Calculated properties

A Zn atom (bonded to 4 O; 3.87 Å from the defect) at interstitial H (charge -1; as a hydroxyl; nearest metals Ga at 2.2 Å, Zn at 2.4 Å, Zn at 2.5 Å, Ga at 2.5 Å and Zn at 2.6 Å) in amorphous In-Ga-Zn oxide (In:Ga:Zn = 1:2:1) was studied in HSE06 on r²SCAN geometries (remark: such values missed their lab check; a learned potential made the glass; metals trap two of the electrons, and in HSE06 such forms are almost never as stable as charge +1; includes a lasting rearrangement of the glass), where its quadrupole coupling C_Q of ⁶⁷Zn equals 16.7 MHz.

Within r²SCAN+rVV10//rev-vdW-DF2, the reaction BHOC(CH3)(CHC(CH3)(O))* → acac* + BH* on Pt(111) (acac: acetylacetonate) (remark: not checked against measurements) is found to have a reaction energy (each species adsorbed separately) of 0.43 eV.